First-principles data

splitting of surface-bound SiH₂Cl₂ into adsorbed SiH₂Cl and one chlorine adatom on the silicon-terminated (10-12) face of TaSi₂ precovered with 7.9 bromine atoms per square nanometer, 1.53 nm² cell
functional: harmonic transition-state theory on RPBE//rev-vdW-DF2
remark: the layer has a lower arrangement that the search missed; the surface itself rearranges; the layer rearranges into a higher form than its reference, and a lower one may exist; may include a further rebuilding of the surface; only an estimate, as no saddle converged
common logarithm of the reaction probability per surface collision from the gas phase at 300 °C, layer blocking not included: -36.9

clean GaAs(110), reaction H2Se(g) → SeH* + H* (dissociative adsorption; SeH goes to the Ga atom and H to the As atom) at two bonded surface atoms (bare Ga and bare As), 1.35 nm² cell
functional: r2SCAN+rVV10
Se-Ga bond length of the newly formed bond in the product: 2.36 Å
H-As bond length of the newly formed bond in the product: 1.51 Å